Ag4ZrF10 (I4/m); r2SCAN; elastic stiffness constant C16: 11.1 GPa
Zr3TaMn8 (Cm); r2SCAN; elastic stiffness constant C11: 191 GPa; elastic stiffness constant C12: 23.2 GPa; elastic stiffness constant C13: 39.1 GPa; elastic stiffness constant C22: 207 GPa; elastic stiffness constant C23: 10.4 GPa; elastic stiffness constant C33: 200 GPa